Task: estimate the DFT-PBEsol result for a neutral missing cadmium atom (site 2 of 2) in Cd$_2$HgSe$_3$ (space group P3m1) (24-atom host supercell).
Answer: mean outward shift of the defect site's first shell of neighbours -0.194 Å and largest shift of a host atom 0.234 Å

Task: estimate the DFT-PBEsol result for a neutral iron antisite on the nitrogen site in epsilon-triiron nitride (24-atom host supercell).
Answer: mean outward shift of the defect site's first shell of neighbours 0.300 Å and largest shift of a host atom 0.365 Å

Q: What does DFT-PBEsol give for a neutral missing indium atom (site 1 of 2) in defect chalcopyrite zinc indium telluride (35-atom host supercell)?
A: The mean outward shift of the defect site's first shell of neighbours is -0.485 Å and the largest shift of a host atom is 0.508 Å.

Q: What does DFT (r2SCAN) give for a neutral Si vacancy (site 4 of 4) in HfTiIr2Si4 (space group Pm) (32-atom cell)?
A: The mean outward shift of the defect site's first shell of neighbours is -0.084 Å and the largest shift of a host atom is 0.764 Å.

Task: estimate the DFT-PBEsol result for a neutral Li vacancy in LiAuO (space group Cmme) (24-atom cell).
Answer: mean outward shift of the defect site's first shell of neighbours 0.040 Å and largest shift of a host atom 0.398 Å

Task: estimate the DFT-PBE result for a neutral antimony antisite on the gallium site in zinc-blende gallium(III) antimonide (32-atom host supercell).
Answer: mean outward shift of the defect site's first shell of neighbours 0.231 Å and largest shift of a host atom 0.231 Å

Q: What does DFT (LDA) give for a neutral missing arsenic atom (site 3 of 5) in Ga$_4$AlAs$_5$ (space group Cm) (30-atom host supercell)?
A: The mean outward shift of the defect site's first shell of neighbours is -0.298 Å and the largest shift of a host atom is 0.352 Å.

Task: estimate the DFT (r2SCAN) result for a neutral O vacancy (site 3 of 7) in Mg2Zn5O7 (space group R3m) (42-atom cell).
Answer: mean outward shift of the defect site's first shell of neighbours -0.203 Å and largest shift of a host atom 0.293 Å